DFT results

[DFT (r2SCAN)] Ti4CO5(401) [C2/m, #12]: surface energy = 1.10 J/m2
[DFT (r2SCAN)] Sr4PbO6 [R-3c], (12-32) surface: surface energy = 0.97 J/m2
[DFT (r2SCAN)] Fe5GaAl4 [P4/mmm], (103) surface: surface energy = 1.73 J/m2
[DFT (r2SCAN)] Fe3GaAl2(013) [Pmmm, #47]: surface energy = 1.83 J/m2
[DFT (r2SCAN)] BaGdZn2Ge2 [P63/mmc], (11-28) surface: surface energy = 0.96 J/m2
[DFT (r2SCAN)] Pd3Cu5(001) [Cmmm, #65]: surface energy = 1.71 J/m2
[DFT (r2SCAN)] TiMoC2 [R-3m], (10-14) surface: surface energy = 1.43 J/m2
[DFT (r2SCAN)] 19H-SiC(01-11) [P3m1, #156] (remark: may be polar): surface energy = 3.51 J/m2; vs measured: SiC (hexagonal, P63mc): mean surface energy 3 J/m²
[DFT (r2SCAN)] TbMgCo4 [F-43m], (311) surface: surface energy = 1.72 J/m2
[r2SCAN+rVV10] CdGeN2(120) [Pna2_1, #33]: surface energy = 1.86 J/m2
[r2SCAN+rVV10] RbNaPbO3 [C2/c], (11-1) surface: surface energy = 0.69 J/m2
[DFT (r2SCAN)] Ag3PS4(110) [I-42m, #121]: surface energy = 0.31 J/m2
[DFT (r2SCAN)] Zr2Co2In(201) [P4/mbm, #127]: surface energy = 1.76 J/m2
[DFT (r2SCAN)] CuMn2Ti3(PO4)6(-111) [P1, #1]: surface energy = 0.63 J/m2
[DFT (r2SCAN)] Li4CdO3(10-17) [R-3m, #166]: surface energy = 0.83 J/m2
[r2SCAN+rVV10] Te2Se(0001) [P6_3mc, #186]: surface energy = 0.19 J/m2
[DFT (r2SCAN)] ZrIrSi(112) [Pnma, #62]: surface energy = 2.15 J/m2
[DFT (r2SCAN)] chalcopyrite MgSiP2(110) [I-42d, #122]: surface energy = 0.90 J/m2
[DFT (r2SCAN)] BaCu5As3 [Cmcm], (112) surface: surface energy = 0.79 J/m2
[r2SCAN+rVV10] SiPN3(100) [P2_1, #4]: surface energy = 1.89 J/m2
[DFT (r2SCAN)] SrMg2N2(10-11) [P-3m1, #164]: surface energy = 0.84 J/m2
[DFT (r2SCAN)] Fe3NiSi(110) [P2_13, #198]: surface energy = 2.25 J/m2
[DFT (r2SCAN)] Fe2Al9(011) [P2_1/c, #14]: surface energy = 1.43 J/m2
[DFT (r2SCAN)] half-Heusler TiNiSb(100): surface energy = 1.37 J/m2
[r2SCAN+rVV10] TiP2S6 [Fdd2], (111) surface: surface energy = 0.25 J/m2
[DFT (r2SCAN)] PrPdBi(100) [F-43m, #216] (remark: may be polar): surface energy = 0.96 J/m2
[r2SCAN+D4] C3N3Cl3(11-2) [C2/c, #15]: surface energy = 0.11 J/m2
[DFT (r2SCAN)] Ta2CoB2(010) [Immm, #71]: surface energy = 3.37 J/m2
[DFT (r2SCAN)] LaCrO4(011) [P2_1/c, #14]: surface energy = 0.51 J/m2
[r2SCAN+rVV10] W3MoS8(0001) [P-6m2, #187]: surface energy = 0.20 J/m2
[DFT (r2SCAN)] La3Au3Bi4(211) [I-43d, #220] (remark: may be polar): surface energy = 0.85 J/m2
[DFT (r2SCAN)] Mo5B6(101) [Cmmm, #65]: surface energy = 2.40 J/m2